Formula & Symmetry & Theory & Result \\
\hline
orthorhombic Ba$_2$GaTe$_5$Zr & No. 36 & r2SCAN+rVV10 & net magnetic moment 0.00 μB/atom \\
C14H14O7Zn & P21 & r2SCAN+rVV10 & field gradient Vzz (Zn) -5.81 ×10²¹ V/m²; field gradient's asymmetry (Zn) 0.14; quadrupole coupling size (Zn) 17.1 MHz; highest NQR line (Zn) 5.12 MHz \\
tetragonal AgBa$_2$In$_3$Zn$_4$ & No. 115 & r2SCAN & permittivity at 633 nm (ε1) -7.9; permittivity at 633 nm (ε2) 20 \\
orthorhombic Ge$_2$Y & No. 65 & r2SCAN & plasma frequency 3.62 eV; rms Fermi velocity 6.16 ×10⁵ m/s; resistivity times mean free path 25.4 ×10⁻¹⁶ Ω m²; lowest plasma frequency 2.84 eV; highest plasma frequency 4.15 eV; resistivity times mean free path along best axis 20.3 ×10⁻¹⁶ Ω m² \\
tetragonal Hf$_2$MgNi$_2$ & No. 127 & r2SCAN & bulk modulus 126 GPa \\
trigonal Br$_6$RbTlU & No. 163 & r2SCAN+U & energy above hull 29 meV/atom; density 4.34 g/cm³ \\
monoclinic Cu$_3$InSe$_4$Ti & No. 11 & r2SCAN & mean Bader basin volume (Cu) 13.7 Å³; mean Bader basin volume (In) 33.3 Å³; mean Bader basin volume (Ti) 10.6 Å³; mean Bader basin volume (Se) 30.5 Å³ \\
Ni7As2Te & I4/mmm & r2SCAN & mean Bader basin volume (Ni) 11.6 Å³; mean Bader basin volume (As) 15.2 Å³; mean Bader basin volume (Te) 18.5 Å³ \\